Calculated properties

(Sr, H) co-doped anatase TiO2 (1 Sr_Ti + 2 H_i in 16 f.u.), relaxed to zero stress, lowest-energy configuration sampled, SG C2, axes as in ideal anatase, a ≤ b / r2SCAN+rVV10 (remark: not checked against measurements) / cell parameter a: 3.767 Å / cell length b: 3.767 Å / c-axis length: 10.063 Å / V/Z: 35.71 Å^3 / largest absolute difference between a cell angle and 90°: 0.2 degrees
orthorhombic PtY2 [Pnma], lattice constants ordered as b < a < c / DFT (r2SCAN) / a-axis lattice constant: 7.149 Å / b-axis length: 4.796 Å / c-axis length: 8.812 Å
wurtzite GaN with B on 8.33% of the cation sites, (0001) film at -3% biaxial strain, one quasi-random Ga44B4N48 cell / DFT (LDA) (remark: not checked against measurements) / unit-cell parameter a: 3.008 Å / unit-cell parameter c: 5.135 Å
polar orthorhombic (Pca21) Hf0.5Zr0.5O2 with Sc on 6.25% of the cation sites and compensating vacancies on 1.56% of the O sites, (111) film, +1% biaxial strain, one Hf15Zr15Sc2O63 SQS / DFT (LDA) (remark: not checked against measurements) / unit-cell parameter a: 5.205 Å / b-axis length: 5.012 Å / unit-cell parameter c: 5.048 Å
polar orthorhombic (Pca21) HfO2 with Ba on 3.12% of the cation sites and compensating vacancies on 1.56% of the O sites, (111) film, +3% biaxial strain, one Hf31BaO63 SQS / DFT (LDA) (remark: not checked against measurements) / unit-cell parameter a: 5.268 Å / b-axis length: 5.044 Å / unit-cell parameter c: 5.070 Å
tetragonal OsNb2B2 [P4/mnc] / DFT (r2SCAN) / a-axis lattice constant: 5.899 Å / c-axis length: 6.864 Å
cubic rocksalt (B1) Ga0.75Sc0.25N with 4.17% indium substitution on the cation sublattice, σ = 0, single SQS configuration, Ga34Sc12In2N48 / DFT (r2SCAN) (remark: not checked against measurements) / unit-cell parameter a: 4.319 Å
wurtzite AlN with compensating vacancies on 4.17% of the cation sites and compensating vacancies on 4.17% of the N sites, stress-free, Al46N46 cell / DFT (LDA) / unit-cell parameter a: 3.109 Å / unit-cell parameter c: 4.950 Å
anatase TiO2 with 2 N for O and 1 O vacancy in 8 formula units, lowest arrangement found, stress-free, space group C2/m, the ideal anatase cell's axes a ≤ b / r2SCAN+rVV10 (remark: not checked against measurements) / cell parameter a: 3.718 Å / cell length b: 3.880 Å / c-axis length: 9.866 Å / V/Z: 35.55 Å^3 / largest absolute difference between a cell angle and 90°: 2.1 degrees
gallium antimonide-I / HSE06 (as a correction to r2SCAN forces) / a-axis lattice constant: 6.103 Å [measured: a = 6.096 Å (zincblende, 298 K)]
Sc-substituted wurtzite GaN (16.7% of all cation sites) with neighboring c-plane cation layers filled one by one, Ga40Sc8N48 supercell, zero stress / DFT-PBEsol / unit-cell parameter a: 3.230 Å / unit-cell parameter c: 5.236 Å
disordered A1 (fcc) phase of Ag0.25Au0.75 / DFT (r2SCAN) / a-axis lattice parameter: 4.119 Å / mean d(Ag-Ag): 2.912 Å / average Ag-Au nearest-neighbor distance: 2.908 Å / mean d(Au-Au): 2.915 Å
zinc blende GaN with Zn on 12.5% of the cation sites and Si on 12.5% of the cation sites, stress-free, one quasi-random Ga36Zn6Si6N48 cell / DFT (r2SCAN) (remark: not checked against measurements) / unit-cell parameter a: 4.465 Å
cubic rocksalt (B1) GaN with 50% scandium substitution on the cation sublattice, σ = 0, single SQS configuration, Ga24Sc24N48 / r2SCAN+rVV10 / unit-cell parameter a: 4.363 Å
cubic zinc-blende ZnO with 50% of the cations substituted by Be, σ = 0, single SQS configuration, Zn24Be24O48 / DFT-PBEsol (remark: not checked against measurements) / unit-cell parameter a: 4.167 Å
(111) superlattice composed of the perovskites SrTiO3 and SrHfO3, 2 and 2 cation planes in turn, stress-free, space group Pc, pseudocubic axes a ≤ b ≤ c / r2SCAN+rVV10 (remark: not checked against measurements) / cell parameter a: 3.981 Å / cell length b: 3.994 Å / c-axis length: 3.994 Å / V/Z: 63.50 Å^3 / mean metal–anion–metal bridging angle between octahedra: 163.8 degrees / largest absolute difference between a cell angle and 90°: 0.2 degrees